## CaEuFe<sub>4</sub>Si<sub>4</sub> (Cmmm, #65), -1% biaxial strain in the (010) plane
HSE06 hybrid DFT results
average DOS within approximately ±0.2 eV of the Fermi level: 0.301 states/eV per atom
spin polarization around the Fermi energy: 23.91 %
maximum atom-resolved spin moment: 6.863 Bohr magnetons

## PuIn<sub>3</sub> (Pm-3m, #221)
HSE06 hybrid DFT results
remark: not the ground state
calculated energy band gap: 0.00 eV

## fluorite-type silicon(IV) oxide
DFT-LDA results
total-energy difference E − E_Pa-3: 731.0 meV atom⁻¹

## Sn<sub>4</sub>GeSi<sub>3</sub> (P3m1, #156), at 1 GPa
HSE06 hybrid DFT results
calculated energy band gap: 0.00 eV